DFT results

tetragonal Ta3Re2 intermetallic (space group I4/mmm) / DFT (PBEsol) / net magnetic moment 0.0 μB per atom
tetragonal bismuth zirconium oxide BiZr2O2 (space group I4/mmm) / DFT (r2SCAN) / net magnetic moment 0.0 μB per atom
PbMg4Zn14Sn3Te2O32 (space group C2) / DFT (r2SCAN) / net magnetic moment 0.0 μB per atom
LiYZr11O23 (space group P1) / DFT (r2SCAN) / net magnetic moment 0.0 μB per atom
zinc blende BSb / r²SCAN+rVV10 / net magnetic moment 0.0 μB per atom
rhombohedral scandium indium oxide ScInO (space group R-3m) / DFT (r2SCAN) / net magnetic moment 0.0 μB per atom
monoclinic platinum silver gallium boride Pt10Ag7GaB2 (space group Cm) / DFT (r2SCAN) / net magnetic moment 0.0 μB per atom
AlN (space group P42/mnm) / DFT-LDA / net magnetic moment 0.0 μB per atom
Mg2Pd6B (space group P-3m1) / DFT (r2SCAN) / net magnetic moment 0.0 μB per atom
tetragonal titanium manganese ruthenium silicide Ti2MnRu3Si2 (space group P-4m2) / DFT (r2SCAN) / net magnetic moment 0.1 μB per atom
tetragonal calcium cobalt phosphide CaCo2P2 (space group I4/mmm) / DFT (r2SCAN) / net magnetic moment 0.3 μB per atom
triclinic Li2CaMgAl2N4 (space group P1) / DFT (r2SCAN) / net magnetic moment 0.0 μB per atom
monoclinic strontium zinc sulfide SrZn15S16 (space group P21) / r²SCANh / net magnetic moment 0.0 μB per atom
monoclinic zinc tin oxide ZnSn3O7 (space group Cc) / DFT (r2SCAN) / net magnetic moment 0.0 μB per atom
Si16C15N (space group Cm) / HSEsol / net magnetic moment 0.0 μB per atom
tetragonal KZr4Ge4Sb2Te2 (space group I4/mmm) / r²SCAN+rVV10 / net magnetic moment 0.0 μB per atom
Na2ThN2 (space group P-3m1) / r²SCAN+rVV10 / net magnetic moment 0.0 μB per atom
Li14MnN5 (space group Cmmm) / DFT (r2SCAN) / net magnetic moment 0.0 μB per atom
rhombohedral thallium aluminum oxide TlAlO2 (space group R-3m) / DFT (r2SCAN) / net magnetic moment 0.0 μB per atom
trigonal lutetium zirconium arsenide LuZr2As3 (space group P-3m1) / DFT (r2SCAN) / net magnetic moment 0.0 μB per atom
LaI (space group P-6m2) / DFT (r2SCAN) / net magnetic moment 0.0 μB per atom
monoclinic Cs4Ni6BC27Te8 (space group Pm) / DFT (r2SCAN) / net magnetic moment 0.0 μB per atom
tetragonal Ta2CSe (space group P4/nmm) / DFT (r2SCAN) / net magnetic moment 0.0 μB per atom
AgBeAlTe3 (space group P21) / r²SCAN+rVV10 / net magnetic moment 0.0 μB per atom